Calculated properties

Compound  Space group  Case  Functional  Remark  On-site force constant of Pt (softest direction) [eV/Å²]  On-site force constant of Pt (intermediate direction) [eV/Å²]  On-site force constant of Pt (stiffest direction) [eV/Å²]
wurtzite AlN  P63mc  Pt on Al's site, charge +1, 2 unpaired electrons  HSE06 hybrid DFT  its small supercell probably lowers the symmetry  14.2  14.3  17.3